| compound | system | theory | valence band maximum below the vacuum level [eV] |
|---|---|---|---|
| ordered W$_{0.5}$Mo$_{0.5}$Se$_{2}$ | 2D slab | revTPSS | 5.27 |